Calculations on an In atom (bonded to 5 O; 3.10 Å from the defect) at an O vacancy holding one H (charge -1; as H on metal; the missing O was bonded to 3 In; nearest metals In at 1.9 Å, In at 2.0 Å, In at 2.2 Å, Zn at 3.0 Å and In at 3.1 Å) in amorphous InGaZnO4 with HSE06 on r²SCAN geometries (remark: such values missed their lab check, which had only other elements; a learned potential made the glass; it may ionize in a larger cell; metals trap two of the electrons, and in HSE06 such forms are almost never as stable as charge +1) yield an indium-115 quadrupolar coupling C_Q of 282 MHz.
Calculations on a freestanding (101)-oriented rutile TiO2 (P42/mnm) film 6 cation layers thick (2×1 cell, with 5 H2O taken up on each face per 50 Å² cell) with r²SCAN+rVV10 (remark: not checked against measurements; some molecules are loosely bound and turn easily; sensitive to the arrangement of H) yield a ⟨q_Bader⟩ of cations in cation layer 1 (numbered from the higher-E_vac side) of 2.35 e, a ⟨q_Bader⟩ of cations in cation layer 2 (numbered from the higher-E_vac side) of 2.37 e, a ⟨q_Bader⟩ of cations in cation layer 3 (numbered from the higher-E_vac side) of 2.36 e, a ⟨q_Bader⟩ of cations in cation layer 4 (numbered from the higher-E_vac side) of 2.37 e, a ⟨q_Bader⟩ of cations in cation layer 5 (numbered from the higher-E_vac side) of 2.36 e and a ⟨q_Bader⟩ of cations in cation layer 6 (numbered from the higher-E_vac side) of 2.34 e.
With r²SCAN+rVV10, we obtain for a vacuum-separated HfO2 (111) slab containing 4 cation planes and constructed from the non-centrosymmetric orthorhombic structure (space group Pca2_1) (polar axis c, 1×2 cell, with 1 × (O²⁻ added on the positive face and O²⁻ taken off on the negative face) per 90 Å² cell) (remark: not checked against measurements) an average bond length of 2-fold coordinated O at the negative polar surface of 2.00 angstrom, a Bader charge averaged over O atoms bound to 2 cations on the face with negative polarization charge of -1.27 e, an average bond length of 3-fold coordinated O at the negative polar surface of 2.15 angstrom, a Bader charge averaged over O atoms bound to 3 cations on the face with negative polarization charge of -1.33 e, an average bond length of 4-fold coordinated O at the negative polar surface of 2.17 angstrom and a Bader charge averaged over O atoms bound to 4 cations on the face with negative polarization charge of -1.34 e.
Calculations on a C atom (bonded to F and 2 C, and to Ru of the surface; one of 2 alike) of intact adsorbed hexafluorobutadiene on Ru(0001) slab with an ordered (2×2) overlayer of O adatoms in threefold hcp positions (¼ monolayer) (coverage 0.99 per nm²) with PBEsol ΔSCF on r²SCAN+rVV10 geometries (remark: not checked against measurements; at best metastable, as a reacted form is lower; a bond of the surface opens) yield a core-level C 1s binding-energy shift (relative to C bonded to 2 C and F in gaseous C4F6, after adding the adsorbate-free surface's work function) of -2.65 eV.